Calculated properties

| crystal | symmetry | theory | elastic constant C33 [GPa] | elastic constant C44 [GPa] | elastic constant C66 [GPa] |
|---|---|---|---|---|---|
| YB6 | Pm-3m | vdW-DF2 | 432 | 37.2 | 37.2 |